Computed values

TiTaRu2 (space group Fm-3m) was studied in PBE, where its formation energy equals -0.5 eV per atom.
Experimentally, GeTe (R3m) has a formation enthalpy of -33.5 kJ/mol. alpha-GeTe was studied in PW91, where its formation energy equals -0.1 eV per atom.